Calculations on PtAu (#123) with PET-OMAD-S (machine-learned potential) yield an energy of mixing from Pt and Au in the Fm-3m structure of 73.07 meV/atom.